DFT results

Crystal & Symmetry & Functional & Average net Bader charge per Sb atom [e] & Average net Bader charge per Te atom [e] \\
\hline
SbTe3 & P4/mmm, No. 123 & r²SCAN+rVV10 & 0.30 & -0.10 \\